Computed values

rutile SnO2, mercury incorporated on the tin sublattice, charge 0, spin 1, about D2h symmetry, nucleus: Sn with 6 O at 2.04 to 2.07 Å, 3.23 Å from the atom with the most spin, mean of 2 alike by PBEsol on HSE06 geometries (remark: the isotropic part lacks core polarization) -> isotropic ¹¹⁹Sn hyperfine coupling constant A_iso 91.1 MHz, anisotropic ¹¹⁹Sn hyperfine coupling constant b (A∥ = a + 2b) -2.24 MHz